Computed values

Task: estimate the DD-RSH-CAM result for interstitial Pt (Ptᵢ) in 1T-hafnium disulfide (remark: a lower state may be missing; not converged with the cell's size; spin-orbit coupling matters here, and is left out; less sure for a partly filled d or f shell; this method missed its lab check).
Answer: trap level Et − Ev (+2/+3) 0.53 eV and trap depth Ec − Et (+2/+3) 1.54 eV

Task: estimate the DFT (r2SCAN) result for the O–vacancy complex (Oᵢ–V_Re) in Al6 Re1 (space group Cmcm, #63) (remark: probably only metastable against splitting into two defects).
Answer: relaxation volume V_rel calculated with a supercell of 224 lattice sites 0.1 Å^3, shortest defect–Al distance 1.84 Å and O–vacancy-centre distance 2.37 Å

Task: estimate the hybrid DFT (HSE06) result for the B–F complex (B_Si–F_O) in disilicon dinitride oxide (space group Cmc2₁, #36) (charge -1, spin 1/2, about C1 symmetry, nucleus: O with 2 Si at 1.61 to 1.63 Å, 4.08 Å from the atom with the most spin) (remark: this charge is never the stable one).
Answer: p contribution to the site's PAW-sphere spin magnetisation 0.002 electrons

Q: What does PBEsol ΔSCF on r²SCAN+rVV10 geometries give for a surface O atom (bonded to H and Si; donating an H bond to N; 0.8 Å below the adsorbate-free surface's top heavy atom) beside reacted aniline (split into C7H9N (with CH3 from the slab, with no bond to the surface) and H (on O)) on SiO₂(101) (α-cristobalite, 4.9 OCH₃ nm⁻²) (coverage 0.61 × 10¹⁴ cm⁻²) (remark: its lab check passed, but had no case like this; other products may be lower)?
A: The O 1s core ionization energy (relative to the vacuum level of the surface with no adsorbate, calibrated using one experimental peak) is 536.30 eV and the O 1s chemical shift referenced to the substrate's own O 1s line is -0.56 eV.